DFT results

formula & space group & method & result \\
\hline
CrVO$_{3}$ & P-1 & r²SCAN+U shifted to the HSE06 gap & refractive index at 589 nm in a direction 49° from the b axis 2.40; n at 589 nm along the indicatrix axis 39° from the crystallographic c axis 2.47; RI at 589 nm (vibration direction 43° from a) 2.50 \\
KScSnF$_{6}$ & P3 & r²SCAN shifted to the HSE06 gap & refractive index perpendicular to the c axis at 589 nm 1.65; c-axis refractive index at 589 nm 1.58 \\
K4TlCl5 & Immm & r²SCAN shifted to the HSE06 gap+SOC & n (E ∥ a, λ = 589 nm) 1.70; b-axis refractive index at 589 nm 1.73; c-axis refractive index at 589 nm 1.70 \\
SrLa$_{3}$Mn$_{3}$CrO$_{12}$ & R3 & r²SCAN+U shifted to the HSE06 gap & refractive index perpendicular to the c axis at 589 nm 1.68; c-axis refractive index at 589 nm 2.46 \\
LiTiO(AsO$_{4}$) (lithium titanyl arsenate) & Pnma & r²SCAN shifted to the HSE06 gap & n (E ∥ a, λ = 589 nm) 2.03; b-axis refractive index at 589 nm 1.84; c-axis refractive index at 589 nm 1.87 \\
CsNH$_{2}$SO$_{3}$ (cesium sulfamate) & P2$_{1}$/c & r²SCAN shifted to the HSE06 gap & n at 589 nm along the indicatrix axis 48° from the crystallographic c axis 1.57; b-axis refractive index at 589 nm 1.58; RI at 589 nm (vibration direction 22° from a) 1.59 \\
Cu$_{4}$SnP$_{10}$ & R3m & r²SCAN shifted to the HSE06 gap & refractive index perpendicular to the c axis at 589 nm 4.55; c-axis refractive index at 589 nm 4.30 \\
C$_{10}$H$_{18}$Cl$_{3}$N$_{2}$O$_{5}$Tb & P-1 & r²SCAN+rVV10 shifted to the HSE06 gap & RI at 589 nm (vibration direction 26° from a) 1.60; n at 589 nm along the indicatrix axis 25° from the crystallographic c axis 1.81; refractive index at 589 nm in a direction 13° from the b axis 1.95 \\
MnIF & P2$_{1}$/c & r²SCAN+U+rVV10 shifted to the HSE06 gap & b-axis refractive index at 589 nm 1.97; n at 589 nm along the indicatrix axis 18° from the crystallographic c axis 2.00; RI at 589 nm (vibration direction 38° from a) 2.01 \\
Cs$_{2}$SrCdSb$_{2}$ & Pmc2$_{1}$ & r²SCAN+rVV10 shifted to the HSE06 gap & n (E ∥ a, λ = 589 nm) 4.04; b-axis refractive index at 589 nm 3.59; c-axis refractive index at 589 nm 3.79 \\
Na2C6O6S2Cl4·2H2O & P21/c & r²SCAN+rVV10 shifted to the HSE06 gap & c-axis refractive index at 589 nm 1.75; b-axis refractive index at 589 nm 1.82; n(589 nm) for E ⊥ bc 1.86 \\
ordered Ge$_{0.3125}$Si$_{0.6875}$ & P1 & r²SCAN shifted to the HSE06 gap & RI at 589 nm (vibration direction 37° from a) 3.96; refractive index at 589 nm in a direction 19° from the b axis 3.97; n (λ = 589 nm, E nearly ⊥ ab) 3.98 \\